First-principles data

According to r2SCAN ΔSCF on r2SCAN+rVV10 geometries, a surface O atom (bonded to 3 La, and to Hf of the adsorbate; 0.5 Å above the adsorbate-free surface's top heavy atom) beside intact adsorbed HfCp(NMe2)3 on adsorbate-free hexagonal La₂O₃(0001) (at a coverage of 0.83/nm²) (remark: its lab check passed, but had no case like this; the substrate's O line converged slowly) has an initial-state contribution to the O 1s core-level shift relative to the substrate peak of 0.56 eV.

According to r2SCAN ΔSCF on r2SCAN+rVV10 geometries, an O atom (bonded to H and O, and to Hf of the surface) of intact adsorbed H2O2 on aminated m-HfO₂(001) with 3.8 bridging NH₂/nm² and 3.8 bridging OH/nm² (at a coverage of 0.95/nm²) (remark: not checked against measurements; the surface is metastable, as it has a lower form) has a ΔEIS(O 1s) relative to O bonded to H and O in gaseous H₂O₂ of 0.48 eV.

At the r2SCAN ΔSCF on r2SCAN+rVV10 geometries level, an O atom (in C3H9O4Si; bonded to 2 O) of the adsorbed product of the step O-SiMe2(OMe)* + O3 → O-SiMe(OMe)(OOOMe)* (earlier: SiMe2(OMe)2 binds at O-H and loses OMe as MeOH) on (101) surface of α-cristobalite SiO₂ with a single-silanol density of 4.9 nm⁻² (at a coverage of 0.61/nm²) (remark: its lab check passed, but had no case like this; the product may have lower forms) shows an initial-state contribution to the O 1s core-level shift relative to the substrate peak of 3.39 eV.

At the PBEsol ΔSCF on HSE06 geometries level, an O atom (bonded to 3 Zr at 1.99 to 2.24 Å; 2.4 Å from the defect's centre; 0.7 Å into the amorphous ZrO2 from the interface) at an O vacancy (charge -1; spin moment 1 μB; 1.9 Å into the amorphous ZrO2 from the interface) in a stack of amorphous ZrO2 on amorphous Al2O3 (remark: atoms' shifts narrowly missed their lab check; one small model of the interface) shows an O 1s binding-energy shift excluding final-state screening, vs. the same atom with no defect of 0.11 eV and a screening part of the defect-induced O 1s core-level shift (same atom, with vs. without the defect) of -0.20 eV.